DFT results

r2SCAN ΔSCF on r2SCAN+rVV10 geometries gives a C atom (in C7H19HfN2O; bonded to 3 H and N; 3.1 Å above the adsorbate-free surface's top heavy atom) of the adsorbed product of the step O-Hf(NEtMe)3* + MeOH → O-Hf(NEtMe)2(OMe)* + HNEtMe (earlier: Hf(NEtMe)4 binds at O-H and loses NEtMe as HNEtMe) on α-cristobalite SiO$_{2}$(101) surface with 4.9 single silanol groups per nm² (coverage 0.61 per nm²) (remark: not checked against measurements; the product may have lower forms) a carbon 1s core-electron binding-energy shift relative to C bonded to 3 H and N in gaseous Hf(NEtMe)4, averaged over 4 such atoms of 0.31 eV, an initial-state C 1s binding energy shift vs. C bonded to 3 H and N in gas-phase Hf(NEtMe)4, mean of 4 such atoms of 0.67 eV and a ΔBE_final(C 1s) vs. gas-phase TEMAHf, C with 3 H and N neighbours, mean over 4 such atoms of -0.36 eV.